Computed values

Al₄B₆O₁₅ (No. 146), B self-interstitial | r²SCAN with HSE06 band edges (remark: further charges may be stable) | zero phonon line (electron capture at charge +1) 3.90 eV | relaxation energy (electron capture at charge +1) 1.47 eV | mean phonon energy (electron capture at charge +1) 145 meV | emission peak if radiative (electron capture at charge +1) 2.43 eV | emission width at 300 K (electron capture at charge +1) 1.09 eV
Ni₂Pd₁₃ (No. 2) | r²SCAN | mean Bader basin volume (Ni) 11.2 Å³ | mean Bader basin volume (Pd) 15.0 Å³
Ba2YPtO6 (Fm-3m) | r²SCAN | Curie temperature 162 K | spin wave stiffness 463 meV Å² | exchange stiffness 1.3 pJ/m
WO₃ (No. 113), O self-interstitial, growth conditions giving the lowest defect formation energy | r²SCAN with HSE06 band edges (remark: The perfect crystal gains by a distortion that a defect or a carrier set off in another calculation, so it is probably unstable at 0 K, and these numbers are for the undistorted form) | formation energy with Fermi level in mid gap 2.51 eV
Zr₄PtAu (No. 124) | r²SCAN | bulk over shear modulus 6.29
Ag₃HfF₇ (No. 8), Sc-on-Hf substitution, growth conditions giving the lowest defect formation energy | r²SCAN with HSE06 band edges (remark: further charges may be stable; Its formation energy is below zero at every Fermi level, so either the crystal takes up this defect in bulk, or a competing phase that would limit it isn't listed) | formation energy with Fermi level at valence band top (charge 0) -0.22 eV | formation energy with Fermi level at valence band top (charge -1) 1.85 eV
C₄₄H₂₈LiN₄ (No. 2) | r²SCAN+rVV10 | formation energy 0.04 eV per atom
AuSn4Te2Se (P2/m) | r²SCAN+rVV10 | field gradient Vzz (Au) -10.5 ×10²¹ V/m² | field gradient's asymmetry (Au) 0.02 | quadrupole coupling size (Au) 139 MHz | highest NQR line (Au) 69.4 MHz
YNb₂Ir₂ (No. 139) | r²SCAN | field gradient Vzz (Ir) -19.5 ×10²¹ V/m² | field gradient's asymmetry (Ir) 0.00 | quadrupole coupling size (Ir) 385 MHz | highest NQR line (Ir) 192 MHz
Cs₂CoCrS₄ (No. 70) | r²SCAN | mean field temperature 960 K | Curie Weiss temperature -1060 K | magnon bandwidth 273 meV
HfSiO4 (I41/amd), Al on Si's site next to La on Hf's site | r²SCAN (remark: Al_Si–La_Hf can rearrange into a lower defect) | binding energy (positive if they attract) (Al_Si(0) + La_Hf(0) → Al_Si–La_Hf(0)) -0.02 eV
Y₂Rh₃IrP₄ (No. 115) | r²SCAN | field gradient's asymmetry (Y) 0.10 | field gradient Vzz (Ir) -18.5 ×10²¹ V/m² | field gradient's asymmetry (Ir) 0.00 | quadrupole coupling size (Ir) 364 MHz | highest NQR line (Ir) 182 MHz
Hf₂FeAl₃ (No. 194) | r²SCAN + spin-orbit coupling | orbital moments (spins along c, Hf) -0.014 μB | orbital moments (spins along [120], Hf) -0.017 μB
LiScGeO4 (Pnma), electrons | HSE06 + spin-orbit coupling | Seebeck coefficient at 300 K (doping 1e+21 per cm³) -18 μV/K
Ca₃Ir₂Ge₄ (No. 12) | r²SCAN | field gradient Vzz (Ir) 9.88 ×10²¹ V/m² | field gradient's asymmetry (Ir) 0.96 | quadrupole coupling size (Ir) 195 MHz | highest NQR line (Ir) 112 MHz
Fm-3m LaN(100) on P-4m2 AlInAs2(001) [zincblende (100)] | r²SCAN+rVV10 | work of separation 1.44 J/m² | shortest distance across 1.85 Å
KReO4 (I41/a), at 300 K | r²SCAN | four phonon percent of heat carrying phonons scattering 16 | tunnelling percent of conductivity 16
AlInAs₂(100) [zincblende (110)]/Bi₂OS₂(001) | r²SCAN+rVV10 with HSE06 band edges | valence offset (film less substrate) 0.56 eV | conduction offset (film less substrate) 1.30 eV
VNi₄Pt (No. 11) | r²SCAN | field gradient Vzz (Pt) -11.5 ×10²¹ V/m² | field gradient's asymmetry (Pt) 0.64
RuPt₆Zn (No. 123) | r²SCAN + spin-orbit coupling | orbital moments (spins along c, Ru) 0.059 μB | orbital moments (spins along a, Ru) 0.050 μB
PdSe (No. 135), geometry optimized with r2SCAN | G₀W₀@HSE06 | calculated least direct gap 1.04 eV
TaNi₁₂Ga₃ (No. 123) | r²SCAN + spin-orbit coupling | magnetic anisotropy constant 0.18 MJ/m³ | magnetic anisotropy energy 0.041 meV per magnetic atom
Ra4CeMn3O12 (R-3m) | r²SCAN | Curie Weiss temperature -178 K
BaAuSe3 (P21/m) | HSE06 + spin-orbit coupling | undoped Seebeck coefficient with scattering by density of states (300 K) 0 μV/K | undoped Seebeck coefficient with scattering by density of states (600 K) -1 μV/K